NaLi2LaCl6 [R3] by DFT (r2SCAN) -> distance to the next conduction band 0.04 eV, hole mass 7.4 m_e, hole density of states mass 9.8 m_e, effective density of valence states at 300 K 7.7e+20 per cm³, distance to the next valence band 0.01 eV
monoclinic Ba2CeTiO6 [C2/m, monoclinic] by DFT (r2SCAN) -> distance to the next conduction band 0.15 eV, hole mass 2.6 m_e, hole density of states mass 15 m_e, effective density of valence states at 300 K 1.4e+21 per cm³, distance to the next valence band 0.00 eV
orthorhombic LaP5O14 [Pmna, orthorhombic] by DFT (r2SCAN) -> distance to the next conduction band 0.00 eV, hole mass 25 m_e, hole density of states mass 10 m_e, effective density of valence states at 300 K 8.5e+20 per cm³, distance to the next valence band 0.00 eV
tetragonal Cs2Ce(AsO4)2 [I41/amd, tetragonal] by DFT (r2SCAN) -> distance to the next conduction band 0.00 eV, hole mass 3.1 m_e, hole density of states mass 7.5 m_e, effective density of valence states at 300 K 5.2e+20 per cm³, distance to the next valence band 0.00 eV
NaBa2AmO6 [Fm-3m] by DFT (r2SCAN) -> distance to the next conduction band 0.00 eV, distance to the next valence band 0.73 eV
trigonal LaIn(PO4)2 [P-3, trigonal] by DFT (r2SCAN) -> distance to the next conduction band 0.03 eV, hole mass 2.7 m_e, hole density of states mass 5.4 m_e, effective density of valence states at 300 K 3.2e+20 per cm³, distance to the next valence band 0.00 eV
KCeNbO5 [C2/c] by DFT (r2SCAN) -> distance to the next conduction band 0.00 eV, hole mass 1.7 m_e, hole density of states mass 5.8 m_e, effective density of valence states at 300 K 3.5e+20 per cm³, distance to the next valence band 0.58 eV
rhombohedral Ba2CePoO6 [R-3, rhombohedral] by DFT (r2SCAN) -> distance to the next conduction band 0.24 eV, hole mass 1.0 m_e, hole density of states mass 2.2 m_e, effective density of valence states at 300 K 8.4e+19 per cm³, distance to the next valence band 1.50 eV
trigonal TlAcUO6 [P-31c, trigonal] by DFT (r2SCAN) -> distance to the next conduction band 0.00 eV, hole mass 3.7 m_e, hole density of states mass 7.0 m_e, effective density of valence states at 300 K 4.6e+20 per cm³, distance to the next valence band 0.00 eV
trigonal Li2CeF6 [P-31m, trigonal] by DFT (r2SCAN) -> distance to the next conduction band 0.18 eV, hole mass 4.1 m_e, hole density of states mass 12 m_e, effective density of valence states at 300 K 1.1e+21 per cm³, distance to the next valence band 0.04 eV
cubic BaLaMgSbO6 [F-43m, cubic] by DFT (r2SCAN) -> distance to the next conduction band 0.00 eV, hole mass 1.9 m_e, hole density of states mass 6.6 m_e, effective density of valence states at 300 K 4.3e+20 per cm³, distance to the next valence band 0.00 eV
hexagonal LaP3O9·3H2O [P-6, hexagonal] by DFT (r2SCAN) -> distance to the next conduction band 0.00 eV, hole mass 16 m_e, hole density of states mass 20 m_e, effective density of valence states at 300 K 2.3e+21 per cm³, distance to the next valence band 0.08 eV
LaNpO5 [C2/c] by DFT (r2SCAN) -> distance to the next conduction band 0.00 eV, hole mass 1.5 m_e, hole density of states mass 4.0 m_e, effective density of valence states at 300 K 2e+20 per cm³, distance to the next valence band 0.00 eV
monoclinic SrCeSiO5 [C2/c, monoclinic] by DFT (r2SCAN) -> distance to the next conduction band 0.00 eV, hole mass 2.8 m_e, hole density of states mass 4.7 m_e, effective density of valence states at 300 K 2.6e+20 per cm³, distance to the next valence band 0.11 eV
triclinic BiNpO4(OH)2 [P-1, triclinic] by DFT (r2SCAN) -> distance to the next conduction band 0.43 eV, hole mass 1.7 m_e, hole density of states mass 2.1 m_e, effective density of valence states at 300 K 7.6e+19 per cm³, distance to the next valence band 0.72 eV
monoclinic Ba2CaUO6 [C2/m, monoclinic] by DFT (r2SCAN) -> distance to the next conduction band 0.75 eV, hole mass 2.9 m_e, hole density of states mass 7.1 m_e, effective density of valence states at 300 K 4.8e+20 per cm³, distance to the next valence band 0.01 eV
monoclinic Na3Li2NpO6 [C2/m, monoclinic] by DFT (r2SCAN) -> distance to the next conduction band 0.86 eV, hole mass 3.9 m_e, hole density of states mass 8.3 m_e, effective density of valence states at 300 K 6e+20 per cm³, distance to the next valence band 0.06 eV
rhombohedral Li2DyNpO6 [R-3, rhombohedral] by DFT (r2SCAN) -> distance to the next conduction band 0.81 eV, hole mass 3.3 m_e, hole density of states mass 15 m_e, effective density of valence states at 300 K 1.4e+21 per cm³, distance to the next valence band 0.03 eV
trigonal KPa(PO4)2 [P-3, trigonal] by DFT (r2SCAN) -> distance to the next conduction band 0.37 eV, hole mass 4.0 m_e, hole density of states mass 7.9 m_e, effective density of valence states at 300 K 5.6e+20 per cm³, distance to the next valence band 0.00 eV
CaLaNpO6 [P-31c] by DFT (r2SCAN) -> distance to the next conduction band 0.00 eV, hole mass 3.2 m_e, hole density of states mass 3.7 m_e, effective density of valence states at 300 K 1.8e+20 per cm³, distance to the next valence band 0.17 eV
triclinic CdPuO4(OH)2 [P1, triclinic] by DFT (r2SCAN) -> distance to the next conduction band 0.77 eV, hole mass 3.9 m_e, hole density of states mass 7.9 m_e, effective density of valence states at 300 K 5.6e+20 per cm³, distance to the next valence band 0.04 eV
rhombohedral Na2UO3(TeO3) [R3, rhombohedral] by DFT (r2SCAN) -> distance to the next conduction band 0.49 eV, hole mass 3.1 m_e, hole density of states mass 3.1 m_e, effective density of valence states at 300 K 1.4e+20 per cm³, distance to the next valence band 1.53 eV
rhombohedral Li2InNpO6 [R3, rhombohedral] by DFT (r2SCAN) -> distance to the next conduction band 0.51 eV, hole mass 1.8 m_e, hole density of states mass 5.2 m_e, effective density of valence states at 300 K 3e+20 per cm³, distance to the next valence band 0.27 eV
trigonal CeGaSbO6 [P-31c, trigonal] by DFT (r2SCAN) -> distance to the next conduction band 0.00 eV, hole mass 2.4 m_e, hole density of states mass 9.3 m_e, effective density of valence states at 300 K 7.1e+20 per cm³, distance to the next valence band 0.07 eV